| Compound | System | Method | Remark | Result |
|---|---|---|---|---|
| tetragonal (P4mm) BaTiO3(001) sandwiched between short-circuited Pt(001) electrodes | 17 cation planes thick, ending in TiO2, fcc Pt strained to fit the film, abrupt single-domain model, with Nb in place of all the outermost cations at its top interface, polarized toward the top interface, reached by spontaneous reversal from the opposite polarity | RPBE on r2SCAN+rVV10 geometries | not checked against measurements; carriers spilled into the film in r2SCAN+rVV10, so barriers and fields reflect a pinned band edge, not the interface in the reference capacitor | shift of the top interface's electron barrier from the stoichiometric interface's (with the stoichiometric capacitor polarized the opposite way) 0.30 eV |
| short-circuited Pt(111)/Hf0.5Zr0.5O2(111)/Pt(111) capacitor with the film in the ferroelectric Pca2_1 phase | 6 cation planes thick, ordered alloy, fcc Pt strained to fit the film, abrupt single-domain model, polarization counted from cubic fluorite, with La in place of all the outermost cations and 1/2 O removed for each outermost cation at its top interface, polarized toward the top interface | PBEsol on r2SCAN+rVV10 geometries | not checked against measurements; an electrode reconstructed; an electrode reconstructed in the reference capacitor | top-contact Schottky barrier for electrons minus that of the stoichiometric contact 0.55 eV |
| zero-bias MIM junction of FE ZrO2(001) (Pca2_1) with W(110) on both sides | 8 cation planes thick, bcc W strained to fit the film, abrupt single-domain model, polarization counted from cubic fluorite, with 1 O removed for each outermost cation at its top interface, polarized away from the top interface | r2SCAN+rVV10 | not checked against measurements | top-contact Schottky barrier for electrons minus that of the stoichiometric contact -0.30 eV |
| zero-bias MIM junction of FE Hf0.5Zr0.5O2(001) (Pca2_1) with W(110) on both sides | 8 cation planes thick, ordered alloy, bcc W strained to fit the film, abrupt single-domain model, polarization counted from cubic fluorite, with Mg in place of all the outermost cations and 1 O removed for each outermost cation at its top interface, polarized toward the top interface | PBEsol on r2SCAN+rVV10 geometries | not checked against measurements; the film became distorted at an interface | top-contact Schottky barrier for electrons minus that of the stoichiometric contact 0.33 eV |
| Mo(110)/w-Al0.67Sc0.33N(0001)/Mo(110) capacitor in short circuit | 8 cation planes thick, ordered alloy with zigzag chains of the rarer cation, bcc Mo strained to fit the film, abrupt single-domain model, with 1 N removed and 1 O added for each outermost cation at its top interface, polarized away from the top interface | RPBE on r2SCAN+rVV10 geometries | not checked against measurements | top-contact Schottky barrier for electrons minus that of the stoichiometric contact -0.05 eV |